Computed values

WZrC2 (11-20) (P-6m2), t_film = 4.6 Å | PET-OMAD-S (machine-learned potential) | surface energy: 2.68 J m-2
Pt3Co2Fe (110) (P4/mmm), t_film = 7.5 Å | GGA-PBEsol | surface energy: 2.54 J m-2
spinel titanium disulfide (001), t_film = 7.2 Å | PET-OMat-S+D3(BJ) (machine-learned potential) | surface energy: 0.69 J m-2
Pd2Ni3 (Immm), (001) surface, 19.9 Å film | PET-OMat-S (machine-learned potential) | surface energy: 1.60 J m-2
CsNbF6 (R-3), (11-20) surface, 8.0 Å film | PET-MAD-S 1.6 (machine-learned potential) | surface energy: 0.13 J m-2
LaY3O6 (Cm), (010) surface, 3.7 Å film | GGA-PBE (remark: doubtful: it includes the strain energy of another functional's geometry) | surface energy: 1.02 J m-2
ZnRu2Si (110) (P4/mmm), t_film = 4.1 Å | WC (remark: doubtful: it includes the strain energy of another functional's geometry) | surface energy: 2.31 J m-2
Pb2Mo (0001) (P6_222), t_film = 5.0 Å | r²SCAN | surface energy: 0.09 J m-2
zinc-blende CuCl (F-43m), (110) surface, 13.4 Å film | PBE+D3(BJ) (remark: doubtful: it includes the strain energy of another functional's geometry) | surface energy: 0.13 J m-2
AlGa3P2As2 (010) (Cm), t_film = 4.0 Å | GGA-PBE | surface energy: 0.52 J m-2
BaSe2 (C2/c), (010) surface, 4.8 Å film | r²SCAN | surface energy: 0.45 J m-2
KBiS2 (R-3m), (11-20) surface, 4.2 Å film | r²SCAN | surface energy: 0.24 J m-2
wurtzite aluminum nitride (10-10) (P6_3mc), t_film = 8.1 Å | DFT-LDA (remark: doubtful: it includes the strain energy of another functional's geometry) | surface energy: 2.59 J m-2
β-Ga2O3 (C2/m), (100) surface, 11.9 Å film | PW91 (remark: doubtful: it includes the strain energy of another functional's geometry) | surface energy: 0.45 J m-2
CuAgBr2 (11-20) (R3m), t_film = 8.4 Å | PET-OMat-S (machine-learned potential) | surface energy: 0.03 J m-2
Ti2FeS2Se2 (010) (C2/m), t_film = 8.4 Å | GGA-PBEsol (remark: doubtful) | surface energy: 1.04 J m-2
TaNbC2 (P4/mmm), (110) surface, 8.9 Å film | r²SCAN (remark: doubtful: it includes the strain energy of another functional's geometry) | surface energy: 1.55 J m-2
calcium orthostannate (Ca2SnO4) (Pbam), (010) slab, t_film = 9.7 Å | PBE+D3(BJ) (remark: doubtful: it includes the strain energy of another functional's geometry) | surface energy: 1.65 J m-2
SiCO4 (110) (C222_1), t_film = 13.3 Å | GGA-PBEsol | surface energy: 0.28 J m-2
Co3Si2 (P-6m2), (11-20) surface, 3.8 Å film | GGA-PBEsol | surface energy: 2.06 J m-2
CrTiC2 (11-20) (R-3m), t_film = 5.9 Å | MACE-MPA-0 (machine-learned potential) | surface energy: 2.76 J m-2
Al4GaAs5 (100) (Imm2), t_film = 6.0 Å | GGA-PBEsol | surface energy: 0.84 J m-2
Zn5MgO6 (10-10) (P31m), t_film = 4.9 Å | rigid-ion Morse (force field) | surface energy: 1.28 J m-2
In2AsSb (010) (Cm), t_film = 8.5 Å | GGA-PBEsol | surface energy: 0.44 J m-2
Be2Cd2S3Te (11-20) (P3m1), t_film = 7.8 Å | GGA-PBE | surface energy: -0.15 J m-2
Mo4Ta (0001) (R-3m), t_film = 4.6 Å | GGA-PBE (remark: doubtful: it includes the strain energy of another functional's geometry) | surface energy: 2.87 J m-2
Ag2CuAl2 (Immm), (010) surface, 7.8 Å film | GGA-PBEsol | surface energy: 1.44 J m-2
WTaGe2Si2 (100) (C2/m), t_film = 8.2 Å | PET-OMAD-S (machine-learned potential) | surface energy: 1.79 J m-2
InSc2N3 (10-10) (P-3m1), t_film = 11.2 Å | GGA-PBEsol | surface energy: 2.91 J m-2
InCu2AlO4 (11-20) (P-3m1), t_film = 7.8 Å | DFT-LDA (remark: doubtful: it includes the strain energy of another functional's geometry) | surface energy: 1.01 J m-2
In4CuAg (100) (I422), t_film = 6.8 Å | GGA-PBEsol | surface energy: 0.65 J m-2
rock-salt indium nitride (001) (Fm-3m), t_film = 9.3 Å | revPBE (remark: doubtful: it includes the strain energy of another functional's geometry) | surface energy: 0.53 J m-2